Simulation summary

Crystal; Space group; System; Method; Remark; ⁶⁹Ga A-tensor eigenvalue of least magnitude [MHz]; Gallium-69 hyperfine parameter along the principal axis of second-strongest coupling [MHz]; ⁶⁹Ga A-tensor eigenvalue of largest magnitude [MHz]
beta-Ga2O3; C2/m; Be on Ga's site next to a vacancy of Ga, charge -1, spin 1/2, on the Ga site with 4 O at a mean 1.84 Å and the Ga site with 6 O at a mean 2.00 Å, about C1 symmetry, nucleus: Ga with 6 O at 1.89 to 2.20 Å, 2.2 Å from the atom with the most spin; HSE06; "this charge is never the stable one; the ground state is unsure; the isotropic part lacks core polarization"; -15.9; -19.7; -19.9
gallium(III) nitride (GaN); -; interstitial Au atom, charge +2, spin 1/2, about Cs symmetry, nucleus: Ga with 4 N at 1.94 to 1.96 Å, 3.24 Å from the atom with the most spin; HSE06; the isotropic part lacks core polarization; -4.92; -5.94; -6.37
gallium(III) phosphide (GaP); -; Cd at the Ga position paired with Mg at the Ga position, charge -1, spin 1/2, about Cs symmetry, nucleus: Ga with 4 P at 2.30 to 2.37 Å, 2.3 Å from the atom with the most spin, mean of 2 alike; HSE06; the isotropic part lacks core polarization; -44.8; -45.2; -48.7
gallium(III) arsenide (GaAs); -; W at the Ga position, charge 0, spin 1/2, about D2d symmetry, nucleus: Ga with 4 As at 2.45 to 2.47 Å, 4.02 Å from the atom with the most spin, mean of 4 alike; HSE06; "the ground state is unsure; the isotropic part lacks core polarization"; 126; 126; 145